Calculated properties

Q: What does PBEsol+DMFT give for A15 Cr3Pt (Pm-3n) (pressurized to 10 GPa)?
A: The largest long-lived d-shell local moment in the paramagnetic state is 0.494 μ_B, the largest instantaneous d-shell magnetic moment is 2.083 μ_B and the ratio of the quasiparticle effective mass to the band mass is 1.517.